DFT results

PBEsol+DMFT gives a neutral Ni vacancy in AgNiPtO4 in Imma (28-atom cell) a largest long-lived d-shell local moment in the paramagnetic state of 1.518 Bohr magnetons and a largest instantaneous d-electron local moment of 1.690 Bohr magnetons.

LC-ωPBE gives MnBeTe2 in Cm (remark: not the ground state) a volume per atom of 26.3 A^3/atom.

PET-MAD-S 1.6 (machine-learned potential) gives Ge2Mg2Se3Te in Cm a bulk modulus B of 42 GPa.

DFT-r2SCAN gives H substituting for O in α-TeO2 in P41212 (1 in 16) a computed max. energy gap near EF of 1.629 eV and a computed HOMO-LUMO gap of 0.673 eV. As measured, undoped TeO2 (α, P41212) has an optical gap of 3.75 eV.

DFT-r2SCAN predicts that t-hafnium dioxide(100) (3.6 Å thin film) has an EA of 1.97 eV. In the lab, HfO2 (phase not stated) shows an electron affinity of 2.7 eV.

PET-OMat-S (machine-learned potential) gives the neutral barium self-interstitial (Ba_{i}) in Ba2S in P4/nmm (24-atom supercell, S-rich conditions) an energy of formation of 4.15 eV.

DFT-r2SCAN predicts that Mn6FeCo5 in Immm (remark: doubtful: the cell isn't fully relaxed) has a computed band gap of 0.00 eV.

DFT-PBEsol gives Mn2Co3Ge(10-10) in P-3m1 (6.9 Å thin film) a mean NN distance of 2.366 Å, a separation of the film's two opposite outermost atomic planes of 5.789 Å and a minimum distance between any two atoms of 2.230 Å.

HISS predicts that hafnium substituting for titanium (HfTi) (16-fold site) in η-Ti4Ni2O (1/16 substitution) has a net spin magnetisation per cell of 12.84 Bohr magnetons and a maximum spin magnetic moment on a single atom of 0.633 Bohr magnetons.

DFT-PBEsol predicts that TiRhPtZn(100) in I-4m2 (10.0 Å thin film) has a N(E) within ~0.2 eV of EF of 0.771 states/eV per atom.

r2SCAN+D3(BJ) predicts that KLiRhF6(11-20) in P312 (7.8 Å thin film) (remark: doubtful: the gap is so narrow that the bands may be crossed or inverted) has a computed band gap of 0.06 eV.

DFT-r2SCAN gives the neutral ruthenium vacancy (Vac_{Ru}) in V7Ru in Im-3m (supercell of 32 atoms) an average outward relaxation of the first-neighbor shell around the defect of -0.139 Å and a largest displacement of a host atom of 0.139 Å.

DFT-r2SCAN gives Ba2CaTaO6(010) in C2/m (5.9 Å thin film) a N(E) within ~0.2 eV of EF of 0.939 states/eV per atom.

r2SCAN+D3(BJ) predicts that a free-standing 2D crystal of HfSHBr in R3m (layer count 1) has a hole effective mass (harmonic mean over directions) of 0.593 m_0.

DFT-PBEsol predicts that titanium substituting for lanthanum (TiLa) in LaCu3S3 in R-3 (1/4 substitution) has a computed HOMO-LUMO gap of 0.081 eV.

MACE-MPA-0 (machine-learned potential) gives Fe4Pt5 in I4/mmm a ΔHf of -0.17 eV/atom.